Calculated properties

Crystal & Space group & Theory & Remark & Energy of formation [eV per atom] \\
\hline
Fe8Sn & I4/mmm, no. 139 & HSE06 hybrid DFT & doubtful: it includes the strain energy of another functional's geometry & 0.5 \\